Crystal, Case, Method, Remark, Result
Zn(C₂H₅)(acac)/Pt(111), acac: acetylacetonate, r2SCAN+rVV10//rev-vdW-DF2, "the same calculation in rev-vdW-DF2 missed its lab check on binding energies; a bond is so stretched that an adsorbate may be little more than its pieces; a pose with a barely broken bond is lower; some starts fell apart, so it may be short-lived", Gibbs adsorption energy within the harmonic approximation at 200 °C and 10 Pa -1.68 eV; Gibbs adsorption energy within the harmonic approximation at 300 °C and 10 Pa -1.35 eV; Gibbs adsorption energy within the harmonic approximation at 400 °C and 10 Pa -1.03 eV
[Al(CH₃CH(CH₂)CH₃)2(Me-amd)] adsorbed on a (110)-oriented CoAl substrate with a mixed Al/Co terminating layer, "Me-amd: N,N'-dimethylacetamidinate", r2SCAN+rVV10//rev-vdW-DF2, the same calculation in rev-vdW-DF2 missed its lab check on binding energies; the program warned about an electronic state; the slab's lower magnetic state isn't used, Gibbs adsorption energy within the harmonic approximation at 400 °C and 10 Pa -0.04 eV
SiF₃N(CH₃)₂ on the Si/Ti-terminated (0001) surface of Ti₅Si₃, -, optB88-vdW//rev-vdW-DF2, the same calculation in rev-vdW-DF2 missed its lab check on binding energies; the program warned about an electronic state, Gibbs adsorption energy within the harmonic approximation at 200 °C and 10 Pa -0.65 eV; Gibbs adsorption energy within the harmonic approximation at 300 °C and 10 Pa -0.35 eV; Gibbs adsorption energy within the harmonic approximation at 400 °C and 10 Pa -0.06 eV
SiF₂ adsorbed on Si-terminated ZrSi₂(021) (axes c < a < b), -, rev-vdW-DF2, this method missed its lab check on binding energies, Gibbs adsorption energy within the harmonic approximation at 200 °C and 10 Pa -0.80 eV; Gibbs adsorption energy within the harmonic approximation at 300 °C and 10 Pa -0.55 eV; Gibbs adsorption energy within the harmonic approximation at 400 °C and 10 Pa -0.29 eV
AlF₃(ads) on Rh(100), -, RPBE//rev-vdW-DF2, the same calculation in rev-vdW-DF2 missed its lab check on binding energies, Gibbs adsorption energy within the harmonic approximation at 200 °C and 10 Pa 0.49 eV; Gibbs adsorption energy within the harmonic approximation at 300 °C and 10 Pa 0.72 eV; Gibbs adsorption energy within the harmonic approximation at 400 °C and 10 Pa 0.95 eV
HiPr-amd adsorbed on Ni/Si-terminated NiSi(010) (axes b < a < c), "HiPr-amd: N,N'-diisopropylacetamidine", rev-vdW-DF2, this method missed its lab check on binding energies, Gibbs adsorption energy within the harmonic approximation at 200 °C and 10 Pa -0.69 eV; Gibbs adsorption energy within the harmonic approximation at 300 °C and 10 Pa -0.35 eV; Gibbs adsorption energy within the harmonic approximation at 400 °C and 10 Pa -0.02 eV
c-C(CCH₂)CHCHCHCH on CoSi₂(110) with mixed Co/Si termination, -, optB88-vdW//rev-vdW-DF2, the same calculation in rev-vdW-DF2 missed its lab check on binding energies, Gibbs adsorption energy within the harmonic approximation at 200 °C and 10 Pa -1.26 eV; Gibbs adsorption energy within the harmonic approximation at 300 °C and 10 Pa -0.94 eV; Gibbs adsorption energy within the harmonic approximation at 400 °C and 10 Pa -0.62 eV
AlHBr₂ adsorbed on Al-terminated D023-ZrAl₃(110), -, rev-vdW-DF2, this method missed its lab check on binding energies, Gibbs adsorption energy within the harmonic approximation at 200 °C and 10 Pa -1.01 eV; Gibbs adsorption energy within the harmonic approximation at 300 °C and 10 Pa -0.75 eV; Gibbs adsorption energy within the harmonic approximation at 400 °C and 10 Pa -0.48 eV
Al(C₂H₅)₃ adsorbed on Al/Cu-terminated η2-CuAl (001) (b < c < a axis convention), -, rev-vdW-DF2, "this method missed its lab check on binding energies; some starts fell apart, so it may be short-lived", Gibbs adsorption energy within the harmonic approximation at 200 °C and 10 Pa -0.06 eV; Gibbs adsorption energy within the harmonic approximation at 300 °C and 10 Pa 0.23 eV; Gibbs adsorption energy within the harmonic approximation at 400 °C and 10 Pa 0.52 eV
CH₃CH(CH₃)NCHCH₃ adsorbed on the (10-11) facet of Ni₂Al₃ with Al as the terminating layer, -, optB88-vdW//rev-vdW-DF2, the same calculation in rev-vdW-DF2 missed its lab check on binding energies, Gibbs adsorption energy within the harmonic approximation at 200 °C and 10 Pa -0.91 eV; Gibbs adsorption energy within the harmonic approximation at 300 °C and 10 Pa -0.61 eV; Gibbs adsorption energy within the harmonic approximation at 400 °C and 10 Pa -0.32 eV
adsorbed atomic F on Al-terminated NiAl(100), -, RPBE//rev-vdW-DF2, the same calculation in rev-vdW-DF2 missed its lab check on binding energies, Gibbs adsorption energy within the harmonic approximation at 200 °C and 10 Pa -4.61 eV; Gibbs adsorption energy within the harmonic approximation at 300 °C and 10 Pa -4.41 eV; Gibbs adsorption energy within the harmonic approximation at 400 °C and 10 Pa -4.21 eV
Al(CH3CH(CH2)CH3)F2 adsorbed on Al/Ru-terminated RuAl(110), -, RPBE//rev-vdW-DF2, the same calculation in rev-vdW-DF2 missed its lab check on binding energies, Gibbs adsorption energy within the harmonic approximation at 200 °C and 10 Pa 0.69 eV; Gibbs adsorption energy within the harmonic approximation at 300 °C and 10 Pa 0.97 eV; Gibbs adsorption energy within the harmonic approximation at 400 °C and 10 Pa 1.24 eV